Simulation summary

Ba2NiAu (Amm2, No. 38) | r2SCAN | Ba 5d projected DOS at the Fermi level (states/eV per Ba atom) 0.66 | Ni 3d projected DOS at the Fermi level (states/eV per Ni atom) 0.50 | Au 5d projected DOS at the Fermi level (states/eV per Au atom) 0.058
LaNi2Sn (Pmma) | r2SCAN | unscreened free-electron (Drude) plasma energy 3.58 eV | smallest eigenvalue of the unscreened plasma frequency tensor 3.10 eV | lowest plasmon excitation energy 12.41 eV | −ε1/ε2 at 633 nm 0.02 | opaque-surface solar absorptance α_sol 41 % | daylight transmittance of a 10 nm film 27 %
CaYAu2 (P4/mmm, No. 123) | r2SCAN | reflectivity for light of wavelength 450 nm 31 % | reflectivity for light of wavelength 550 nm 43 % | reflectivity for light of wavelength 633 nm 65 % | reflectivity for light of wavelength 650 nm 67 %
Hg3S2F2 (I213) | HSE06 | calculated Eg^dir 3.39 eV | calculated SOC-corrected band gap 3.24 eV | calculated smallest direct gap including spin–orbit coupling (SOC) 3.40 eV